Formula & Case & Functional & Remark & Segregation energy from the film's middle (negative if favorable) [eV per Sr] \\
\hline
slab model of the monoclinic Hf$_{0.5}$Zr$_{0.5}$O$_2$ ($\bar{1}$11) surface (P21/c, free-standing, 6 cation layers) & Hf and Zr in alternate planes, bare, doped with 1 Sr for Hf and 1 O vacancy per 44 Å² cell, dopants in the outermost cation layer & r2SCAN on r2SCAN+rVV10 geometries & the same calculation in r2SCAN+rVV10 missed its lab check & -2.503 \\
a free-standing (100) film of 6 cation layers cut from polar orthorhombic (Pca21) ZrO2 & polar axis c, 1×2 cell, bare, doped with 1 Sr for Zr and 1 O vacancy per 51 Å² cell, dopants in the second cation layer & PBEsol on r2SCAN+rVV10 geometries & the same calculation in r2SCAN+rVV10 missed its lab check; includes a move of the O vacancy to the surface; the doped film is only metastable with the dopants in the middle & -0.716 \\